Calculated properties

Compound & System & Theory & Result \\
\hline
TS2 of water-mediated Si-N bond cleavage in the Si(NH$_{2}$)$_{3}$-NH$_{2}$ cluster (silicon nitride model) in aqueous solution & 1 further explicit water, in pure water, associative path; at this point: Si-N breaks & B3LYP-D4/C-PCM & Si-N distance (bond to the leaving group) 2.627 Å; magnitude of the imaginary frequency 99 cm-1 \\
the first intermediate in the aqueous cleavage of the Si-N bond of Si(OH)2F-NHSiH3 (a cluster model of silicon nitride) by H2PO4⁻ & 3 further explicit waters, etchant at 1 mol/L, associative path; at this point: adduct & B3LYP-D4/C-PCM & Si-N distance (bond to the leaving group) 1.728 Å \\